| crystal | space group | system | theory | remark | result |
|---|---|---|---|---|---|
| CsBiZr2O6 | P4/mmm | - | MACE-MPA-0+D3(BJ) (machine-learned potential) | - | compression modulus 156 GPa |
| manganese metagermanate ilmenite | - | - | HSE06 | - | computed bandgap 3.44 eV |
| Pd4GeSi | Pmn21 | on the lattice of Ni4GeSi | PBEsol | - | density of states within about 0.4 eV of the Fermi energy 0.248 states/eV per atom |
| cubic perovskite lithium barium fluoride | - | - | PBEsol | without LO-TO splitting | highest-frequency Γ mode without LO–TO splitting 381 cm⁻¹ |